Calculated properties

Task: estimate the r2SCAN+rVV10 result for a surface W atom (bonded to 10 W, and to C of the adsorbate; 0.1 Å above the adsorbate-free surface's top heavy atom; one of 2 alike) beside reacted CO2 (split into CO (on W) and O (on W)) on pristine tungsten (110) substrate (coverage 0.88 × 10¹⁴ cm⁻²) (remark: other products may be lower).
Answer: shortest W-W bond distance 2.71 angstrom, largest bonded W–W distance 3.19 angstrom and d(W–C_ads) 1.99 angstrom